- Al [Fm-3m], cleavage through a sheet of Ti on Al sites in the (111) plane, 3.63 Ti per nm² or 1 per 4 primitive cells of the plane, neutral cell, cut between atomic planes 2.30 Å apart: RPBE on rescaled r2SCAN geometries (remark: the same calculation in r2SCAN missed its lab check; may be of another magnetic state) change in relaxed cleavage energy per titanium atom (energy of segregation from the crystal to the cleaved surface, negative means embrittlement) 0.34 eV, relative change in relaxed work of separation with respect to the pure crystal 12.6 %